First-principles data

1. GaSb [F-43m], in tension along [210], other stresses relaxed: DFT (r2SCAN) stiffness of the softest long-wavelength acoustic wave (at 20% tensile strain) 3.6 GPa
2. zinc telluride [F-43m, #216], under [110] uniaxial tensile stress: DFT (r2SCAN) stiffness of the softest long-wavelength acoustic wave (at 20% tensile strain) 3.4 GPa